PET-MAD-S 1.6 (machine-learned potential) predicts that an In_Pb center in NbTiPb₂O₆ (space group Fm-3m) (1 in 8) has a substitution energy E_sub of -0.33 eV.